Simulation summary

[r²SCAN] Sn_Ru at the Σ5 (310)[001] STGB of CsCl-type RuAl, replacing the least crowded ruthenium atom, one solute atom for every 0.84 nm² (remark: not checked against measurements): segregation energy from a substitutional site in bulk RuAl (negative if bound) = -0.97 eV